First-principles data

## a-InGaZnO$_{4}$ (cooling rate 270 K/ps), O atom (bonded to 1 In and 2 Ga; 3.99 Å from the defect) at interstitial H (charge +1; as a hydroxyl; nearest metals Zn at 2.3 Å, Zn at 2.4 Å, Ga at 2.5 Å, Ga at 2.8 Å and In at 3.2 Å)
LAK on r2SCAN geometries results
remark: such values missed their lab check; a learned potential made the glass
quadrupole coupling C_Q of ¹⁷O: -2.82 MHz